DFT results

Within PBEsol, P on Hf's site in monoclinic HfO2 (P21/c) (charge +1, P relaxed off the site) is found to have a phosphorus–oxygen separation for the 5th closest O in the combined coordination environment of P and its unrelaxed site of 2.86 Å, a P–O stretching force constant for the 5th nearest O among the neighbors of P and of its initial site of -1.8 eV/Å², a phosphorus–oxygen separation for the 6th closest O in the combined coordination environment of P and its unrelaxed site of 2.94 Å, a P–O stretching force constant for the 6th nearest O among the neighbors of P and of its initial site of -1.9 eV/Å², a phosphorus–oxygen separation for the 7th closest O in the combined coordination environment of P and its unrelaxed site of 2.96 Å and a P–O stretching force constant for the 7th nearest O among the neighbors of P and of its initial site of -1.2 eV/Å².
P on Al's site in alpha-Al2O3 (R-3c) (charge -2, P relaxed off the site) was studied in HSE06, where its length of each of the 3 shortest P–O contacts, counting neighbors of P and of its unrelaxed position equals 1.92 Å, its P–O stretching force constant for the 3 nearest O atoms among the neighbors of P and of its initial site equals 2.3 eV/Å², its d(P–O) for the 4th–6th nearest O atoms among those neighbouring P or its original site equals 2.79 Å and its P–O stretching force constant for the 4th to 6th nearest O among the neighbors of P and of its initial site equals 1.4 eV/Å².